Computed values

| Formula | Case | Theory | Remark | gas-phase electronic contribution to the activation free energy at 25 °C [kJ/mol] | Continuum solvation component of the Gibbs free energy barrier at 25 °C [kJ/mol] | Contribution of the zero-point energy change to the free energy of activation at 25 °C [kJ/mol] | Thermal enthalpy part of the Gibbs energy barrier at 25 °C [kJ/mol] | Entropy term (-TΔS) of the free energy barrier at 25 °C [kJ/mol] |
|---|---|---|---|---|---|---|---|---|
| aqueous cleavage of the Si-F bond of Si(OSiH3)2(OH)-F (a cluster model of fluorinated SiO2) by OH⁻ | 3 further explicit waters, etchant at 1 mol/L, associative path | ωB97M-V/SMD//B3LYP-D4 | this method missed its lab check | 36.2 | 15.9 | -0.6 | -7.1 | 16.7 |
| aqueous cleavage of the Si-H bond of Si(SiH3)3-H (a cluster model of silicon) by F⁻ with NH4⁺ | 3 further explicit waters, etchant at 1 mol/L, its parts already together, associative path | ωB97M-V/SMD//B3LYP-D4 | this method missed its lab check | 31.8 | 29.7 | -7.6 | 4.4 | 42.1 |
| aqueous oxidation of the Si-Si bond of Si(OH)3-SiH3 (a cluster model of silicon) by H2O2 with H3O⁺ | 3 further explicit waters, etchant at 1 mol/L, its parts already together, multistep oxidation | ωB97M-V/SMD//B3LYP-D4 | this method missed its lab check | -22.8 | 60.4 | 0.9 | -2.9 | 57.5 |
| aqueous cleavage of the Si-O bond of Si(OH)3-OSO2OH (a cluster model of SiO2 in sulfuric acid) by H3PO4 | 3 further explicit waters, etchant at 1 mol/L, associative path | ωB97M-V/SMD//B3LYP-D4 | this method missed its lab check | -1.7 | 36.7 | 0.1 | -2.1 | 3.6 |